Cs2RbIr3S6 in Cm / DFT (LDA) / mixing enthalpy with respect to R3m CsIrS2 and R3m RbIrS2 3.638 meV per atom